DFT results

crystal & space group & method & result \\
\hline
monoclinic Ti4Mo2C3As3 & C2/c, #15 & r²SCAN & Drude plasma energy ħΩ_p 2.52 eV; RMS Fermi velocity 3.11 ×10⁵ m/s; ρλ 27.1 ×10⁻¹⁶ Ω m²; minimum plasma energy ħω_p 2.26 eV; Drude plasma energy (maximum over directions) 2.71 eV; ρλ product along the best axis 23.8 ×10⁻¹⁶ Ω m² \\
Sc3Mg4Al & Immm & r²SCAN & Drude plasma energy ħΩ_p 3.28 eV; RMS Fermi velocity 3.64 ×10⁵ m/s; ρλ 18.3 ×10⁻¹⁶ Ω m²; minimum plasma energy ħω_p 2.77 eV; Drude plasma energy (maximum over directions) 3.65 eV; ρλ product along the best axis 16.5 ×10⁻¹⁶ Ω m² \\
cubic TiW2Cr & F-43m, #216 & r²SCAN & Drude plasma energy ħΩ_p 5.17 eV; RMS Fermi velocity 4.17 ×10⁵ m/s; ρλ 8.34 ×10⁻¹⁶ Ω m² \\
tetragonal ZrTe4 & P4/mcc, #124 & r2SCAN+rVV10 & Drude plasma energy ħΩ_p 1.95 eV; RMS Fermi velocity 4.26 ×10⁵ m/s; ρλ 59.2 ×10⁻¹⁶ Ω m²; minimum plasma energy ħω_p 1.88 eV; Drude plasma energy (maximum over directions) 2.08 eV; ρλ product along the best axis 46.5 ×10⁻¹⁶ Ω m² \\
Hf5N4 & I4/m & r²SCAN & Drude plasma energy ħΩ_p 3.78 eV; RMS Fermi velocity 3.94 ×10⁵ m/s; ρλ 15.9 ×10⁻¹⁶ Ω m²; minimum plasma energy ħω_p 2.86 eV; Drude plasma energy (maximum over directions) 4.16 eV; ρλ product along the best axis 13.6 ×10⁻¹⁶ Ω m² \\
orthorhombic Ca3Mg2In9 & Immm, #71 & r²SCAN & Drude plasma energy ħΩ_p 4.33 eV; RMS Fermi velocity 7.06 ×10⁵ m/s; ρλ 19.5 ×10⁻¹⁶ Ω m²; minimum plasma energy ħω_p 4.08 eV; Drude plasma energy (maximum over directions) 4.73 eV; ρλ product along the best axis 17.3 ×10⁻¹⁶ Ω m² \\
monoclinic Mn3O(SeO3)3 & C2/m, #12 & r2SCAN+U & Drude plasma energy ħΩ_p 0.24 eV; RMS Fermi velocity 0.94 ×10⁵ m/s; minimum plasma energy ħω_p 0.14 eV; Drude plasma energy (maximum over directions) 0.32 eV; ρλ product along the best axis 646 ×10⁻¹⁶ Ω m²; degree of spin polarization of the current 85 % \\
cubic Au2HfAl & Fm-3m, #225 & r²SCAN & Drude plasma energy ħΩ_p 5.93 eV; RMS Fermi velocity 9.78 ×10⁵ m/s; ρλ 13.7 ×10⁻¹⁶ Ω m² \\
tetragonal V4W5Cr & P4/mmm, #123 & r²SCAN & Drude plasma energy ħΩ_p 6.72 eV; RMS Fermi velocity 6.67 ×10⁵ m/s; ρλ 8.10 ×10⁻¹⁶ Ω m²; minimum plasma energy ħω_p 6.01 eV; Drude plasma energy (maximum over directions) 7.05 eV; ρλ product along the best axis 7.26 ×10⁻¹⁶ Ω m² \\
triclinic Ag3AuTe2 & P-1, #2 & r2SCAN+rVV10 & Drude plasma energy ħΩ_p 1.87 eV; RMS Fermi velocity 4.01 ×10⁵ m/s; ρλ 64.6 ×10⁻¹⁶ Ω m²; minimum plasma energy ħω_p 1.43 eV; Drude plasma energy (maximum over directions) 2.21 eV; ρλ product along the best axis 50.2 ×10⁻¹⁶ Ω m² \\
rhombohedral Pt2AuB & R3m, #160 & r²SCAN & Drude plasma energy ħΩ_p 5.09 eV; RMS Fermi velocity 7.27 ×10⁵ m/s; ρλ 14.9 ×10⁻¹⁶ Ω m²; minimum plasma energy ħω_p 4.40 eV; Drude plasma energy (maximum over directions) 6.24 eV; ρλ product along the best axis 11.1 ×10⁻¹⁶ Ω m² \\
orthorhombic Ca2Au3Ga2 & Cmcm, #63 & r²SCAN & Drude plasma energy ħΩ_p 3.88 eV; RMS Fermi velocity 5.87 ×10⁵ m/s; ρλ 21.4 ×10⁻¹⁶ Ω m²; minimum plasma energy ħω_p 3.43 eV; Drude plasma energy (maximum over directions) 4.42 eV; ρλ product along the best axis 16.8 ×10⁻¹⁶ Ω m² \\
La4MgSn12 & Im-3m & r²SCAN & Drude plasma energy ħΩ_p 4.04 eV; RMS Fermi velocity 6.11 ×10⁵ m/s; ρλ 19.8 ×10⁻¹⁶ Ω m² \\
tetragonal TaPd12Sn3 & P4/mmm, #123 & r²SCAN & Drude plasma energy ħΩ_p 2.18 eV; RMS Fermi velocity 4.43 ×10⁵ m/s; ρλ 47.6 ×10⁻¹⁶ Ω m²; minimum plasma energy ħω_p 0.98 eV; Drude plasma energy (maximum over directions) 2.58 eV; ρλ product along the best axis 34.0 ×10⁻¹⁶ Ω m² \\
tetragonal Mg2PdPt & I4/mmm, #139 & r²SCAN & Drude plasma energy ħΩ_p 6.90 eV; RMS Fermi velocity 11.2 ×10⁵ m/s; ρλ 12.2 ×10⁻¹⁶ Ω m²; minimum plasma energy ħω_p 6.33 eV; Drude plasma energy (maximum over directions) 7.91 eV; ρλ product along the best axis 9.22 ×10⁻¹⁶ Ω m² \\
BaPd2Sb & Pmmn & r2SCAN+rVV10 & Drude plasma energy ħΩ_p 3.75 eV; RMS Fermi velocity 5.64 ×10⁵ m/s; ρλ 22.2 ×10⁻¹⁶ Ω m²; minimum plasma energy ħω_p 1.43 eV; Drude plasma energy (maximum over directions) 5.00 eV; ρλ product along the best axis 13.3 ×10⁻¹⁶ Ω m² \\
hexagonal Co7P4 & P-6m2, #187 & r²SCAN & Drude plasma energy ħΩ_p 1.76 eV; RMS Fermi velocity 1.87 ×10⁵ m/s; ρλ 33.9 ×10⁻¹⁶ Ω m²; minimum plasma energy ħω_p 1.67 eV; Drude plasma energy (maximum over directions) 1.93 eV; ρλ product along the best axis 29.6 ×10⁻¹⁶ Ω m² \\
hexagonal Y3Ir2In4 & P-6, #174 & r²SCAN & Drude plasma energy ħΩ_p 3.36 eV; RMS Fermi velocity 4.11 ×10⁵ m/s; ρλ 19.4 ×10⁻¹⁶ Ω m²; minimum plasma energy ħω_p 2.45 eV; Drude plasma energy (maximum over directions) 4.67 eV; ρλ product along the best axis 9.70 ×10⁻¹⁶ Ω m² \\
monoclinic CoPdAs4 & P2/m, #10 & r²SCAN & Drude plasma energy ħΩ_p 3.27 eV; RMS Fermi velocity 5.73 ×10⁵ m/s; ρλ 27.3 ×10⁻¹⁶ Ω m²; minimum plasma energy ħω_p 2.30 eV; Drude plasma energy (maximum over directions) 4.29 eV; ρλ product along the best axis 16.7 ×10⁻¹⁶ Ω m² \\
tetragonal Pd2ZnIn & P4/mmm, #123 & r²SCAN & Drude plasma energy ħΩ_p 7.55 eV; RMS Fermi velocity 9.74 ×10⁵ m/s; ρλ 8.75 ×10⁻¹⁶ Ω m²; minimum plasma energy ħω_p 7.27 eV; Drude plasma energy (maximum over directions) 8.08 eV; ρλ product along the best axis 8.74 ×10⁻¹⁶ Ω m² \\
tetragonal Ni5GaB & P4/mmm, #123 & r²SCAN & Drude plasma energy ħΩ_p 4.20 eV; RMS Fermi velocity 3.20 ×10⁵ m/s; ρλ 10.3 ×10⁻¹⁶ Ω m²; minimum plasma energy ħω_p 4.04 eV; Drude plasma energy (maximum over directions) 4.28 eV; ρλ product along the best axis 9.92 ×10⁻¹⁶ Ω m² \\
hexagonal K3PoS2 & P-62m, #189 & r2SCAN+rVV10 & Drude plasma energy ħΩ_p 2.66 eV; RMS Fermi velocity 5.90 ×10⁵ m/s; ρλ 83.3 ×10⁻¹⁶ Ω m²; minimum plasma energy ħω_p 0.14 eV; Drude plasma energy (maximum over directions) 4.60 eV; ρλ product along the best axis 28.5 ×10⁻¹⁶ Ω m² \\
La2W3Si4 & P21/c & r²SCAN & Drude plasma energy ħΩ_p 2.23 eV; RMS Fermi velocity 3.07 ×10⁵ m/s; ρλ 33.4 ×10⁻¹⁶ Ω m²; minimum plasma energy ħω_p 1.57 eV; Drude plasma energy (maximum over directions) 2.65 eV; ρλ product along the best axis 24.8 ×10⁻¹⁶ Ω m² \\
SrCaY2S4 & P2/m & r²SCAN & Drude plasma energy ħΩ_p 4.45 eV; RMS Fermi velocity 7.12 ×10⁵ m/s; ρλ 18.3 ×10⁻¹⁶ Ω m²; minimum plasma energy ħω_p 3.73 eV; Drude plasma energy (maximum over directions) 4.81 eV; ρλ product along the best axis 16.0 ×10⁻¹⁶ Ω m² \\